formula; symmetry; case; method; remark; workfunction [eV]
(001)-oriented monoclinic Cu2 Y3 Zn4 surface; C2/m; 15.1 Å thick; r2SCAN+SOC; -; 3.1
(101)-oriented tetragonal Co3 Ta1 Ti2 surface; P4/mmm; 11.0 Å thick; GGA-PBEsol; -; 3.8
orthorhombic Se4 Ta1 W1; Pmma; two-dimensional crystal, 2L; HISS; -; 5.6
(110)-oriented tetragonal Au2 Bi1 Mg1 surface; P4/mmm; 7.3 Å thick; r2SCAN+D4; -; 4.2
(010)-oriented orthorhombic Al4 Ca2 Cu1 Pd1 surface; Amm2; 4.2 Å thick; vdW-DF2; -; 3.5
La2PdCuO6; -; (11-20) film, about 8 Å thick, with Se for the outermost O; GGA-PBEsol; -; 6.3
MgY3Ir2RhZn2; Amm2; (010) surface, 18.5 Å film; r2SCAN+SOC; -; 2.9
(110)-oriented cubic Ga1 Mg1 Nb1 Os1 surface; F-43m; 6.6 Å thick; MS1; -; 4.1
Nb5Ru6Pd; Immm; (010) surface, 10.1 Å film; HSEsol; -; 4.0
Rh5 V1; -; (010)-oriented film, ~11 Å thick, outermost Rh replaced by Ir; r2SCAN meta-GGA; -; 5.1
(100)-oriented orthorhombic Al3 Ti2 Zn1 surface; Cmmm; 7.7 Å thick; DFT-LDA; -; 3.9
(100)-oriented tetragonal Cu1 Pt1 Sc1 surface; I4mm; 6.7 Å thick; WC; -; 3.3
(001)-oriented orthorhombic Rh6 Ti5 V1 surface; Immm; 12.1 Å thick; r2SCAN+D3(BJ); -; 4.3
(100)-oriented tetragonal Ba1 Ga3 Pt1 surface; I4mm; 13.4 Å thick; r2SCAN+D3(BJ)+SOC; -; 3.5
Ba1 P1 Ru1 Zn1; -; (100)-oriented film, ≈8-Å-thick layer, indices in the ordered crystal's lattice basis; TASK; -; 2.2
(100)-oriented tetragonal Pd1 Ta1 surface; P4/nmm; 9.8 Å thick; rVV10; -; 4.4
(110)-oriented tetragonal Al1 Cr5 surface; P4/mmm; 4.1 Å thick; r2SCAN meta-GGA; doubtful; 4.6
Ti4Mo; I4/m; (100) surface, 7.2 Å film; r2SCAN meta-GGA; -; 3.7
(110)-oriented cubic Co1 Fe1 Mn1 V1 surface; F-43m; 4.0 Å thick; r2SCAN meta-GGA; doubtful; 4.6
Ir4Co; I4/m; (110) surface, 12.6 Å film; DFT-LDA; doubtful; 5.5
Ti5Rh4Pt; P4/mmm; (110) surface, 4.1 Å film; HSEsol; -; 4.3
Se1 Ta2; -; neutral missing Ta atom (14-fold site) in a sheet, 54-atom supercell; optB88-vdW; -; 4.0
CoPd2Ni; R3m; (11-20) surface, 4.0 Å film; GGA-PBEsol; -; 4.8
(001)-oriented tetragonal CsO2 surface; -; 7.1 Å thick; r2SCAN meta-GGA; -; 4.2